DFT results

PBEsol run on Co6Pd2FeNi (Amm2) finished: mean nearest-neighbour (NN) distance of iron for a coordination number of 10 = 2.516 Å